formula & symmetry & theory & remark & E$_{mix}$ (ref. NbW$_{2}$S$_{3}$Te$_{3}$ and NbW$_{2}$S$_{3}$Se$_{3}$, both Cm) [meV/atom] \\
\hline
NbW$_{2}$S$_{3}$Te$_{2}$Se & Cm & vdW-DF & doubtful: it includes the strain energy of another functional's geometry & 7.095 \\